[DFT (r2SCAN)] Ti₂CuAg₃ (P6̄m2), ε_biax = +0.75% in the (112̄0) plane (remark: without LO-TO splitting): top zone-centre optical mode = 212 1/cm
[DFT (r2SCAN)] SrTa2O6 (C2/m) (remark: without LO-TO splitting): top zone-centre optical mode = 859 1/cm
[DFT (PBEsol)] Ru₂CuAl (Pmmm) (remark: without LO-TO splitting): top zone-centre optical mode = 328 1/cm
[hybrid DFT (HSE06)] BaRh₂Mg₃ (P6/mmm) (remark: without LO-TO splitting): top zone-centre optical mode = 332 1/cm
[HSE12s] Ge₃Si₅ (R3m) (remark: without LO-TO splitting): top zone-centre optical mode = 508 1/cm
[DFT (r2SCAN)] SnGe (P3̄m1), P = 2 GPa (remark: without LO-TO splitting): top zone-centre optical mode = 247 1/cm
[MACE-MPA-0+D3(BJ) (machine-learned potential)] Rb2NaTa3O9 (P-3m1) (remark: without LO-TO splitting): top zone-centre optical mode = 892 1/cm
[SevenNet-l3i5 (machine-learned potential)] Zr₃ON (R3̄) (remark: without LO-TO splitting): top zone-centre optical mode = 539 1/cm
[hybrid DFT (HSE06)] half-Heusler NbIrGe (F-43m) (remark: without LO-TO splitting): top zone-centre optical mode = 224 1/cm
[DFT (r2SCAN)] Ge₃Si₁₁ (R3m) (remark: without LO-TO splitting): top zone-centre optical mode = 504 1/cm
[MACE-MPA-0 (machine-learned potential)] Cd₆S₅Se (P3̄m1) (remark: without LO-TO splitting): top zone-centre optical mode = 250 1/cm
[MACE-MPA-0 (machine-learned potential)] ScAgPdIn (I4̄m2), same cell size and shape as ScIrPdIn (remark: without LO-TO splitting): top zone-centre optical mode = 228 1/cm